According to rev-vdW-DF2, a bilayer of WSSe (S-W-Se from the bottom) in AbA BcB stacking (sites labeled bottom to top, uppercase for anions and lowercase for cations) (remark: not checked against measurements) has a Δφ (electrostatic potential in vacuum, above minus below) of 1302.7 mV, an in-plane rigid-layer mode frequency of 17.1 cm^-1 and a wavenumber of the rigid-layer breathing mode of 27.7 cm^-1.

According to HSE06-D3(BJ) on r2SCAN+rVV10 geometries, a parallel bilayer of SnS2 on HfS2 in AbC BcA stacking (sites lettered from the bottom, anions in capitals, strained to a common lattice) (remark: not checked against measurements) has a Δφ (electrostatic potential in vacuum, above minus below) of -44.8 mV.

According to rev-vdW-DF2, an AbC BcA-stacked parallel PtS2-on-HfS2 heterobilayer (atomic planes listed from the bottom, A/B/C for anions, layers strained to share one in-plane unit cell) (remark: not checked against measurements) has a Δφ (electrostatic potential in vacuum, above minus below) of -37.9 mV, an in-plane rigid-layer mode frequency of 12.5 cm^-1 and a wavenumber of the rigid-layer breathing mode of 30.3 cm^-1.

According to optB86b-vdW, a van der Waals stack of two oppositely oriented PtS2 monolayers in the AbC AcB arrangement (anion sites in capitals, lowest plane first, at a biaxial strain of -2%) (remark: not checked against measurements) has a Δφ (electrostatic potential in vacuum, above minus below) of 97.3 mV, an in-plane rigid-layer mode frequency of 19.3 cm^-1, a wavenumber of the rigid-layer breathing mode of 28.7 cm^-1 and a change in average atomic-site electrostatic potential from the bottom layer to the top layer of 89.9 mV.

At the optB86b-vdW level, a parallel bilayer of CdI2-type ZnCl2 on H-MoTe2 in AbA BcA stacking (sites lettered from the bottom, anions in capitals, strained to a common lattice) (remark: not checked against measurements) shows a Δφ (electrostatic potential in vacuum, above minus below) of 113.2 mV, an in-plane rigid-layer mode frequency of 15.9 cm^-1 and a wavenumber of the rigid-layer breathing mode of 30.8 cm^-1.

According to rev-vdW-DF2 in Quantum ESPRESSO on VASP's geometries, a WSSe monolayer stacked on a MoSe2 monolayer in the AbA BaB configuration with its Se-W-S planes running upward (atomic planes listed from the bottom, A/B/C for anions, layers strained to share one in-plane unit cell) (remark: not checked against measurements; a Janus layer's step is sensitive to this code's pseudopotentials) has a Δφ (electrostatic potential in vacuum, above minus below) of -605.3 mV.

At the r2SCAN+rVV10 level, a parallel bilayer of MoSi2N4 in AbBcBbA BcCaCcB stacking (sites lettered from the bottom, anions in capitals) (remark: not checked against measurements) shows a Δφ (electrostatic potential in vacuum, above minus below) of 129.3 mV, a change in average atomic-site electrostatic potential from the bottom layer to the top layer of 126.3 mV and an interlayer electron transfer (bottom to top) of -2.61 ×10¹² cm⁻².

According to HSE06-D3(BJ) on r2SCAN+rVV10 geometries, a 5-layer stack of BN in Ab Bc Cb Ba Ab stacking (sites labeled bottom to top, uppercase for anions and lowercase for cations) (remark: not checked against measurements) has a Δφ (electrostatic potential in vacuum, above minus below) of 232.5 mV and an OOP 2D polarization (positive when pointing up) of 2.059 pC/m.

At the HSE06-D3(BJ) on r2SCAN+rVV10 geometries level, a bilayer of WSSe (Se-W-S from the bottom) on MoSSe (S-Mo-Se from the bottom) in AbA AcA stacking (atomic planes listed from the bottom, A/B/C for anions, layers strained to share one in-plane unit cell) (remark: not checked against measurements) shows a Δφ (electrostatic potential in vacuum, above minus below) of 46.7 mV.

According to HSE06-D3(BJ) on r2SCAN+rVV10 geometries, a stack of MoS2, MoS2 and WS2 (bottom to top) in AbA BaB AcA stacking (sites lettered from the bottom, anions in capitals, strained to a common lattice) (remark: not checked against measurements) has a Δφ (electrostatic potential in vacuum, above minus below) of -25.2 mV and an OOP 2D polarization (positive when pointing up) of -0.223 pC/m.

According to optB86b-vdW, a parallel bilayer of PtSe2 on SnS2 in AbC AbC stacking (sites lettered from the bottom, anions in capitals, strained to a common lattice) (remark: not checked against measurements) has a Δφ (electrostatic potential in vacuum, above minus below) of 7.0 mV, an in-plane rigid-layer mode frequency of 21.0 cm^-1 and a wavenumber of the rigid-layer breathing mode of 26.7 cm^-1.

According to HSE06-D3(BJ) on r2SCAN+rVV10 geometries, a bilayer of GaSe-type Ga2SSe (Se-Ga-Ga-S from the bottom) on H-MoTe2 in AbA BccB stacking (sites lettered from the bottom, anions in capitals, strained to a common lattice) (remark: not checked against measurements) has a Δφ (electrostatic potential in vacuum, above minus below) of -191.0 mV.

According to HSE06-D3(BJ) on r2SCAN+rVV10 geometries, a 5-layer stack of MoS2 in AbA CaC AbA CaC AcA stacking (sites lettered from the bottom, anions in capitals) (remark: not checked against measurements) has a Δφ (electrostatic potential in vacuum, above minus below) of 50.7 mV and an OOP 2D polarization (positive when pointing up) of 0.449 pC/m.

At the optB86b-vdW level, a bilayer of WSSe (Se-W-S from the bottom) on WSe2 in AbA CaC stacking (sites lettered from the bottom, anions in capitals, strained to a common lattice) (remark: not checked against measurements) shows a Δφ (electrostatic potential in vacuum, above minus below) of -673.2 mV, an in-plane rigid-layer mode frequency of 14.8 cm^-1 and a wavenumber of the rigid-layer breathing mode of 25.5 cm^-1.

At the rev-vdW-DF2 level, a MoSSe monolayer stacked on a MoSe2 monolayer in the AbA CaC configuration with its Se-Mo-S planes running upward (atomic planes listed from the bottom, A/B/C for anions, layers strained to share one in-plane unit cell) (remark: not checked against measurements) shows a Δφ (electrostatic potential in vacuum, above minus below) of -692.2 mV, an in-plane rigid-layer mode frequency of 18.5 cm^-1 and a wavenumber of the rigid-layer breathing mode of 30.8 cm^-1.

At the optB86b-vdW level, bilayer Ga2Se3 in the α-In2Se3 structure with oppositely polarized layers (tetrahedral sides inward, AcBbA BcCaB stacking) (sites labeled bottom to top, uppercase for anions and lowercase for cations) (remark: not checked against measurements) shows a Δφ (electrostatic potential in vacuum, above minus below) of -24.3 mV, an in-plane rigid-layer mode frequency of 12.3 cm^-1, a wavenumber of the rigid-layer breathing mode of 22.6 cm^-1 and a change in average atomic-site electrostatic potential from the bottom layer to the top layer of -25.3 mV.